DFT results

Compound; Space group; Functional; ΔH_f [eV per atom]
Sr₅GeP₂; P2₁/c; DFT-r2SCAN; -1.03
LaAu₃Zn₅ intermetallic; P6₃/m; DFT-r2SCAN; -0.46
palladium gallium oxide (PdGa₂O₅); C2/m; DFT-r2SCAN; -1.46
KClF6; R-3; DFT-r2SCAN; -1.27
Cu(OH)Br; P1̄; r²SCAN+rVV10; -0.75
barium molybdenum arsenide (Ba₃Mo₂As₄); Cmcm; DFT-r2SCAN; -0.94
CuPI₅; Pnnm; r²SCAN+rVV10; -0.10
SrLaAlTiO6; R3; DFT-r2SCAN; -3.53
Mg₃Sn intermetallic; I4/mmm; DFT-r2SCAN; -0.11
MnV₁₁N₆H₂; Pm; DFT-r2SCAN; -0.93
magnesium ruthenium telluride (MgRu₂Te₅); Cmc2₁; r²SCAN+rVV10; -0.51
nickel palladium antimonide (Ni₃PdSb₃); P2₁/m; r²SCAN+rVV10; -0.20